DFT results

- Y at the Σ5 (310)[001] symmetric tilt grain boundary in bcc Mo, one solute atom per 0.78 nm²: DFT-PBEsol (remark: only its sign in r2SCAN was checked against measurements) Δ(2γ_int) per solute atom in the Rice-Wang model, solute at its most stable site on either fracture surface (negative = embrittling) -2.39 eV
- Zr at the coincidence interface of Cu(111) with C-terminated 3C-SiC(-1-1-1), one solute atom per 0.72 nm², matched at 13:9 surface cells, rotated by 13.9°, SiC strained by -1.4% and -1.4%: DFT-PBEsol (remark: the same calculation in r2SCAN missed its lab check; an idealized interface, with no sites tried inside the SiC; includes a transfer of charge that parted faces wouldn't have) free-surface minus interface segregation energy per solute atom (Rice-Wang, negative = embrittling), with the solute on the SiC fracture surface -2.14 eV
- Fe at the Σ3 (112)[1-10] symmetric tilt grain boundary in fcc Cu, one solute atom per 0.63 nm²: RPBE (remark: only its sign in r2SCAN was checked against measurements) Δ(2γ_int) per solute atom in the Rice-Wang model, solute at its most stable site on either fracture surface (negative = embrittling) -0.02 eV
- As at the Cu(111)/β-Si₃N₄(0001) coincidence interface, solute coverage 1 atom per 0.50 nm², 9:1 coincidence cell, 0° rotation, Si₃N₄ strained -0.3% and -0.3%: DFT (r2SCAN) (remark: this method missed its lab check; an idealized interface, with no sites tried inside the Si3N4; the conductor would break within itself first; the fracture surfaces are metastable; holds only for this coverage, as the guest rebuilds the face; includes a transfer of charge that parted faces wouldn't have) free-surface minus interface segregation energy per solute atom (Rice-Wang, negative = embrittling), with the solute on the Si₃N₄ fracture surface -0.02 eV, ΔW_sep (solute on the Si₃N₄ fracture surface) -0.01 J/m2